At the r²SCAN level, iridium bismuth arsenide (IrBiAs) (P2$_1$/c) shows a hole effective mass at 5° from the c axis of 0.19 m_0, a hole effective mass along the b axis of 0.36 m_0 and a hole effective mass at 5° from the normal to the bc plane of 0.81 m_0.